{"compound": "Y3Te2Se", "space_group": "C2/m", "method": "r²SCAN+rVV10", "energy of formation [eV per atom]": -1.72}
{"compound": "orthorhombic Y6Ni2Zn", "space_group": "Immm", "method": "r²SCAN", "energy of formation [eV per atom]": -0.26}
{"compound": "tetragonal HfPd9Te2", "space_group": "P4/mmm", "method": "r²SCAN", "energy of formation [eV per atom]": -0.41}
{"compound": "VPd4Pt3", "space_group": "Immm", "method": "r²SCAN", "energy of formation [eV per atom]": -0.28}
{"compound": "tetragonal SrIr2As2", "space_group": "I4/mmm", "method": "r²SCAN", "energy of formation [eV per atom]": -0.60}
{"compound": "orthorhombic MnRh6In5", "space_group": "Cmmm", "method": "r²SCAN", "energy of formation [eV per atom]": -0.53}
{"compound": "anatase-type zirconium(IV) oxide", "method": "r²SCAN", "energy of formation [eV per atom]": -3.69, "measured": "ZrO2 (monoclinic, P21/c): formation enthalpy = -3.737 eV/atom (298 K)"}
{"compound": "rhombohedral Na4Y3InSe8", "space_group": "R-3m", "method": "r²SCAN+rVV10", "energy of formation [eV per atom]": -1.73}
{"compound": "orthorhombic NbMoB2", "space_group": "Pmc2_1", "method": "r²SCAN", "energy of formation [eV per atom]": -0.68}
{"compound": "BaAu2Si2", "space_group": "I4/mmm", "method": "r²SCAN", "energy of formation [eV per atom]": -0.47}
{"compound": "monoclinic Zr2Se3", "space_group": "Cc", "method": "r²SCAN", "energy of formation [eV per atom]": -1.59}
{"compound": "orthorhombic NiSCl", "space_group": "Pmmn", "method": "r²SCAN+rVV10", "energy of formation [eV per atom]": -0.64}
{"compound": "tetragonal SrPtGaGe2", "space_group": "I-4m2", "method": "r²SCAN", "energy of formation [eV per atom]": -0.59}
{"compound": "orthorhombic Ag3VSe2S2", "space_group": "Cmm2", "method": "r²SCAN+rVV10", "energy of formation [eV per atom]": -0.38}
{"compound": "tetragonal ordered SrAg2Ga1.5Al0.5", "space_group": "P-4m2", "method": "r²SCAN", "energy of formation [eV per atom]": -0.30}
{"compound": "monoclinic Pd3Cu4Au2", "space_group": "C2/m", "method": "r²SCAN", "energy of formation [eV per atom]": -0.12}
{"compound": "triclinic Ag3Br5", "space_group": "P-1", "method": "r²SCAN+rVV10", "energy of formation [eV per atom]": -0.28}
{"compound": "hexagonal Ag5Cu3F12", "space_group": "P-62m", "method": "r²SCAN", "energy of formation [eV per atom]": -1.50}
{"compound": "triclinic KTaH2Cl8", "space_group": "P-1", "method": "r²SCAN+rVV10", "energy of formation [eV per atom]": -1.43}
{"compound": "monoclinic Cs2SmYS4", "space_group": "P2/m", "method": "r²SCAN+rVV10", "energy of formation [eV per atom]": -2.16}
{"compound": "orthorhombic Y3GeS2", "space_group": "Immm", "method": "r²SCAN", "energy of formation [eV per atom]": -1.94}
{"compound": "monoclinic LaCuZnFeO6", "space_group": "Pc", "method": "r²SCAN+U", "energy of formation [eV per atom]": -1.81}
{"compound": "hexagonal CeAuPb", "space_group": "P6_3/mmc", "method": "r²SCAN", "energy of formation [eV per atom]": -0.69}
{"compound": "Sm3WO6(BO3)", "space_group": "P63", "method": "r²SCAN", "energy of formation [eV per atom]": -3.31}